Simulation summary

Zr2Ru3NiSi2Ge (space group Amm2)
functional: PET-OMat-S (machine-learned potential)
Debye temperature Θ<sub>D</sub> from the average sound velocity: 412.8 K

ordered Ga<sub>0.75</sub>Al<sub>0.25</sub>P<sub>0.75</sub>Sb<sub>0.25</sub>(11-20) surface (space group R3m), t<sub>film</sub> = 6.0 Å
functional: HSE06 hybrid DFT
calculated electronic band gap: 0.80 eV

Ti4Al5 (space group I4/mmm), (110) surface, 6.1 Å film
functional: HSE06 hybrid DFT
remark: doubtful: it includes the strain energy of another functional's geometry
surface energy σ: 2.02 J m⁻²

Ag1 Ir1 Sc1 Zr1 (space group F-43m), neutral antisite Sc on the Ag sublattice, vs. pure elements, 32 atoms/cell
functional: HSE06 hybrid DFT
remark: doubtful: it includes the strain energy of another functional's geometry
E<sub>f</sub>: 0.67 eV

HgZn3Se4 (space group P3m1), neutral Se vacancy (site 3 of 4), 32-atom cell
functional: r2SCAN meta-GGA
average outward displacement of the defect's nearest neighbors: -0.198 angstrom
maximum atomic displacement in the host lattice: 0.924 angstrom

chalcopyrite AgAlSe<sub>2</sub>
functional: HSE06 hybrid DFT
formation energy from the elements: -0.78 eV per atom

Mo3 S6 Se2 V1 (space group Cm), neutral Se vacancy (site 2 of 2), vs. pure elements, 24 atoms/cell
functional: HSE06+D3(BJ)
remark: doubtful: it includes the strain energy of another functional's geometry
E<sub>f</sub>: 3.59 eV

Hf1 Pt2(001) surface (space group I4/mmm), t<sub>film</sub> = 13.0 Å
functional: DFT (PBEsol)
DOS within ~0.2 eV of E<sub>F</sub>: 0.559 states/eV per atom

ordered BaZr<sub>0.5</sub>Ti<sub>0.5</sub>O<sub>3</sub> (space group P4mm), Sb at the Ti position, substitution level 1/4
functional: r2SCAN meta-GGA
total magnetic moment per cell: 1 μ_B
highest spin moment of any atom: 0.525 μ_B

Y4CSeS2 (space group P2/m)
functional: DFT-LDA
remark: doubtful: it includes the strain energy of another functional's geometry
formation energy from the elements: -1.78 eV per atom

Hf1 N4 Nb1 Ti2 (space group P4mm), neutral antisite Ti on the Nb sublattice, 32-atom supercell
functional: HSEsol
DOS within ~0.4 eV of E<sub>F</sub>: 0.331 states/eV per atom

As1 Mn1 Pd1 Pt4 (space group P4/mmm), Cr at the Mn position, substitution level 1/4
functional: DFT (PBEsol)
DOS within ~0.4 eV of E<sub>F</sub>: 0.481 states/eV per atom
electron spin polarization in an energy window around E<sub>F</sub>: 51.43 %
total magnetic moment per cell: 16.52 μ_B
highest spin moment of any atom: 3.983 μ_B

rhombohedral HoOF(0001) surface, t<sub>film</sub> = 12.5 Å
functional: SevenNet-l3i5 (machine-learned potential)
surface energy σ: 1.06 J m⁻²

Pd1 Ti2 V1 (space group Ama2)
functional: r2SCAN meta-GGA
DOS within ~0.4 eV of E<sub>F</sub>: 1.001 states/eV per atom

K3 O9 Sc1 Ta2 (space group P-3m1), Zr at the Ta position, substitution level 1/6
functional: vdW-DF3-opt2
remark: doubtful: it includes the strain energy of another functional's geometry
substitution energy E<sub>sub</sub>: 1.70 eV

Zr3Zn2O (space group P4132)
functional: optPBE-vdW
DOS within ~0.4 eV of E<sub>F</sub>: 0.768 states/eV per atom